First-principles data

| crystal | space group | lab value | method | compression modulus [GPa] |
|---|---|---|---|---|
| Ru3PtZn | C2/c, #15 | - | GGA-PBEsol | 279 |
| Sc3Ir2Ga4 | C2/m, #12 | - | GGA-PBEsol | 126 |
| AgCu5 | Cmmm, #65 | - | GGA-PBEsol | 157 |
| Au8Ag3Ga2 | Cmmm, #65 | - | PET-OMat-S (machine-learned potential) | 93 |
| Sc2In3 | P4/m, #83 | - | GGA-PBEsol | 71 |
| InAl3As4 | Pmm2 | - | PET-OMat-S (machine-learned potential) | 62 |
| SnGeTe | P21/m | - | rVV10 | 34 |
| Be3ZnTe4 | P-43m | - | optPBE-vdW | 52 |
| RhAu2Zn3 | P4/mmm, #123 | - | HSE | 136 |
| ordered NiGe0.25Si0.75 | Cmc21, #36 | - | MACE-MPA-0 (machine-learned potential) | 156 |
| LaPtGe2 | Cmcm | - | HSE | 109 |
| Mg2B | P-3m1 | - | r²SCAN | 69 |
| Pt2AuAg3 | P-3m1 | - | PET-OMat-S (machine-learned potential) | 142 |
| As | P21/c, #14 | As (R-3m): bulk modulus 59 GPa | r²SCAN+D3(BJ) | 32 |
| RhIn2 | P-62m | - | GGA-PBEsol | 115 |
| SiGe2 | C2221, #20 | - | Tersoff (force field) | 34 |
| Ti2Fe3Sb2 | R3m, #160 | - | GGA-PBEsol | 186 |
| Sr2Sb2O7 | Cmc21 | - | SevenNet-l3i5 (machine-learned potential) | 106 |
| ScInS2 | R-3m, #166 | - | GGA-PBEsol | 54 |
| CsLiTeBr4Cl2 | C2, #5 | - | r²SCAN | 12 |
| ZrCr3Mo3P4 | P-6m2 | - | SevenNet-l3i5 (machine-learned potential) | 208 |
| BaAs3 | C2/m, #12 | - | GGA-PBEsol | 40 |
| Y2GaTe | R-3m, #166 | - | r²SCAN | 61 |
| TiNbAlN | P-6m2, #187 | - | GGA-PBEsol | 182 |